First-principles data

[r2SCAN+rVV10] Sc4MgAs4Te [P4/nmm]: crystal density = 4.88 g/cm3, decomposition energy ΔE_d (compound minus competing phases) = 43 meV/atom, cohesive energy of the solid = 4.79 eV atom⁻¹, N(E_F) = 0.10 per eV per atom
[r2SCAN meta-GGA] B2 YPd: crystal density = 7.58 g/cm3, decomposition energy ΔE_d (compound minus competing phases) = 34 meV/atom, cohesive energy of the solid = 5.00 eV atom⁻¹, N(E_F) = 0.56 per eV per atom
[r2SCAN meta-GGA] Be₄₉C₁₇N₁₀ [F4̄3m, no. 216]: crystal density = 2.55 g/cm3, decomposition energy ΔE_d (compound minus competing phases) = 41 meV/atom, cohesive energy of the solid = 5.34 eV atom⁻¹
[DFT (PBEsol)] tetragonal Mg₂TiO₄: crystal density = 3.55 g/cm3, decomposition energy ΔE_d (compound minus competing phases) = 10 meV/atom [lab value: density = 3.52 g/cm³ (tetragonal)]
[r2SCAN meta-GGA] w-BN [P6₃mc, no. 186]: crystal density = 3.49 g/cm3, decomposition energy ΔE_d (compound minus competing phases) = 78 meV/atom, cohesive energy of the solid = 6.79 eV atom⁻¹ [lab value: density = 3.487 g/cm³ (wurtzite); BN (zincblende, F-43m): cohesive energy = 6.7 eV per atom]
[r2SCAN meta-GGA] CsTi₂As₂O [Amm2, no. 38]: crystal density = 4.59 g/cm3, decomposition energy ΔE_d (compound minus competing phases) = 55 meV/atom, cohesive energy of the solid = 4.61 eV atom⁻¹, N(E_F) = 0.35 per eV per atom
[r2SCAN meta-GGA] ScPt₂In₂ [Pmmn, no. 59]: crystal density = 10.95 g/cm3, decomposition energy ΔE_d (compound minus competing phases) = 10 meV/atom, cohesive energy of the solid = 4.93 eV atom⁻¹, N(E_F) = 0.46 per eV per atom
[r2SCAN+U] Ba₂Fe₂GeO₇ [P2₁, no. 4]: crystal density = 4.83 g/cm3, decomposition energy ΔE_d (compound minus competing phases) = 1 meV/atom
[r2SCAN meta-GGA] BaCa₂H₅F [P6̄2m, no. 189]: crystal density = 3.10 g/cm3, decomposition energy ΔE_d (compound minus competing phases) = 63 meV/atom, cohesive energy of the solid = 3.28 eV atom⁻¹
[r2SCAN meta-GGA] La₂PtGe [P2₁/m, no. 11]: crystal density = 8.46 g/cm3, decomposition energy ΔE_d (compound minus competing phases) = 36 meV/atom, cohesive energy of the solid = 5.45 eV atom⁻¹, N(E_F) = 0.31 per eV per atom
[r2SCAN meta-GGA] Al3O4(OH) [Cc]: crystal density = 3.75 g/cm3, decomposition energy ΔE_d (compound minus competing phases) = 38 meV/atom, cohesive energy of the solid = 5.94 eV atom⁻¹
[r2SCAN meta-GGA] AcRuO₃ [Pnma, no. 62]: crystal density = 9.55 g/cm3, decomposition energy ΔE_d (compound minus competing phases) = 54 meV/atom, cohesive energy of the solid = 6.04 eV atom⁻¹, N(E_F) = 0.44 per eV per atom
[r2SCAN meta-GGA] Al₄Zr₃Ta₃N₁₂ [R3̄m, no. 166]: crystal density = 7.32 g/cm3, decomposition energy ΔE_d (compound minus competing phases) = 172 meV/atom, cohesive energy of the solid = 6.54 eV atom⁻¹, N(E_F) = 0.17 per eV per atom
[r2SCAN meta-GGA] LiBaCuS2 [Fddd]: crystal density = 4.61 g/cm3, decomposition energy ΔE_d (compound minus competing phases) = 17 meV/atom, cohesive energy of the solid = 4.17 eV atom⁻¹
[HSE06 hybrid DFT] AcCu₈In₇O₁₆ [P2/m, no. 10]: crystal density = 6.48 g/cm3, decomposition energy ΔE_d (compound minus competing phases) = 29 meV/atom
[r2SCAN meta-GGA] La₂AlIrO₆ [P2₁/c, no. 14]: crystal density = 8.33 g/cm3, decomposition energy ΔE_d (compound minus competing phases) = 53 meV/atom, cohesive energy of the solid = 6.47 eV atom⁻¹
[r2SCAN meta-GGA] K2TaVN4 [Pbca]: crystal density = 4.48 g/cm3, decomposition energy ΔE_d (compound minus competing phases) = 4 meV/atom, cohesive energy of the solid = 5.22 eV atom⁻¹
[r2SCAN+rVV10] K₄Ag₂Se [I4̄2d, no. 122]: crystal density = 3.07 g/cm3, decomposition energy ΔE_d (compound minus competing phases) = 161 meV/atom, cohesive energy of the solid = 2.21 eV atom⁻¹
[r2SCAN meta-GGA] Co₃Ni₂Cu [P4/mmm, no. 123]: crystal density = 9.19 g/cm3, decomposition energy ΔE_d (compound minus competing phases) = 40 meV/atom, cohesive energy of the solid = 4.54 eV atom⁻¹, N(E_F) = 0.73 per eV per atom
[r2SCAN meta-GGA] Cu₃AuP₄N₈ [P4̄, no. 81]: crystal density = 6.45 g/cm3, decomposition energy ΔE_d (compound minus competing phases) = 163 meV/atom, cohesive energy of the solid = 4.31 eV atom⁻¹
[r2SCAN meta-GGA] Li3BiSn2O8 [P43212]: crystal density = 5.92 g/cm3, decomposition energy ΔE_d (compound minus competing phases) = 12 meV/atom, cohesive energy of the solid = 4.35 eV atom⁻¹
[r2SCAN+rVV10] Ag₂HgSnSeS₃ [Cm, no. 8]: crystal density = 5.90 g/cm3, decomposition energy ΔE_d (compound minus competing phases) = 31 meV/atom, cohesive energy of the solid = 3.09 eV atom⁻¹
[r2SCAN meta-GGA] RbKSnO₃ [C2/c, no. 15]: crystal density = 4.32 g/cm3, decomposition energy ΔE_d (compound minus competing phases) = -3 meV/atom, cohesive energy of the solid = 3.98 eV atom⁻¹
[r2SCAN+rVV10] Tl2CS3 [Cmcm]: crystal density = 5.77 g/cm3, decomposition energy ΔE_d (compound minus competing phases) = 158 meV/atom, cohesive energy of the solid = 3.67 eV atom⁻¹, N(E_F) = 0.07 per eV per atom
[r2SCAN+rVV10] α-NbO(PO₄): crystal density = 4.12 g/cm3, decomposition energy ΔE_d (compound minus competing phases) = -52 meV/atom, cohesive energy of the solid = 6.22 eV atom⁻¹
[r2SCAN+rVV10] K₂OsO₃ [Immm, no. 71]: crystal density = 5.15 g/cm3, decomposition energy ΔE_d (compound minus competing phases) = 80 meV/atom, cohesive energy of the solid = 4.57 eV atom⁻¹
[r2SCAN+rVV10] GaTe [P3̄m1, no. 164]: crystal density = 5.38 g/cm3, decomposition energy ΔE_d (compound minus competing phases) = 9 meV/atom, cohesive energy of the solid = 3.18 eV atom⁻¹ [lab value: GaTe (monoclinic, C2/m): density = 5.44 g/cm³]
[r2SCAN meta-GGA] Zr35Po [P-6m2]: crystal density = 6.67 g/cm3, decomposition energy ΔE_d (compound minus competing phases) = 43 meV/atom, cohesive energy of the solid = 5.59 eV atom⁻¹, N(E_F) = 0.86 per eV per atom
[r2SCAN+rVV10] NaNbO₃ [R3c, no. 161]: crystal density = 4.60 g/cm3, decomposition energy ΔE_d (compound minus competing phases) = -51 meV/atom, cohesive energy of the solid = 6.07 eV atom⁻¹ [lab value: NaNbO3 (orthorhombic, Pbcm): density = 4.55 g/cm³]
[r2SCAN+rVV10] La₄Ir₁₁ [P3̄m1, no. 164]: crystal density = 16.04 g/cm3, decomposition energy ΔE_d (compound minus competing phases) = 20 meV/atom, cohesive energy of the solid = 7.29 eV atom⁻¹, N(E_F) = 0.84 per eV per atom
[r2SCAN meta-GGA] FeNi15Cu4 [P4/n]: crystal density = 9.18 g/cm3, decomposition energy ΔE_d (compound minus competing phases) = 46 meV/atom, cohesive energy of the solid = 4.48 eV atom⁻¹, N(E_F) = 0.95 per eV per atom
[r2SCAN meta-GGA] Ag₉Zr₃O₁₆ [P4̄, no. 81]: crystal density = 7.42 g/cm3, decomposition energy ΔE_d (compound minus competing phases) = 125 meV/atom, cohesive energy of the solid = 4.32 eV atom⁻¹, N(E_F) = 0.23 per eV per atom